DFT results

the reaction cyclo[C(CHCH3)CH(O)CHCHCH]* → cyclo[C(CHCH2)CH(O)CHCHCH]* + H* on Rh(100) was studied in RPBE//rev-vdW-DF2 (remark: not checked against measurements), where its reaction energy with each species adsorbed separately equals -0.16 eV. Within rev-vdW-DF2, H$_{2}$* + Cl* → HCl* + H* over Ir(111) at an Cl precoverage of 7.8 per nm² (cell cross-section 1.03 nm^2) (remark: not checked against measurements; the search may have missed a lower arrangement of the layer) is found to have a reaction energy with each species adsorbed separately of -0.13 eV.